Within PBEsol ΔSCF on r2SCAN+rVV10 geometries, an O atom (bonded to C, and to Si of the surface) of intact adsorbed acetic acid on dried a-SiO2 with strained, exposed Si atoms and 1.4 free OH groups per nm² (surface concentration Γ = 0.69 nm⁻²) (remark: not checked against measurements; one small patch, and a learned potential made the glass; the surface is metastable, as it has a lower form; at best metastable, as a reacted form is lower) is found to have an O 1s binding energy minus that of O bonded to C in gaseous AcOH of 1.79 eV.
An O atom (of a hydroxyl; neighbours Zn at 1.96 Å (which has 4 O), Zn at 2.02 Å (4 O), In at 2.52 Å (5 O); H at 0.963 Å; 0.96 Å from the defect) at interstitial H (charge +1; as a hydroxyl; nearest metals Zn at 2.6 Å, Zn at 2.6 Å and In at 3.1 Å) in amorphous InGaZnO4 of low density (4.75 g/cm³) (1 eV broadening, energy scale calibrated to ZnO's measured peak) was studied in r2SCAN with a full core hole (remark: not checked against measurements; a learned potential made the glass), where its O K-edge XANES peak cross-section (only peak) equals 1.99 Mb.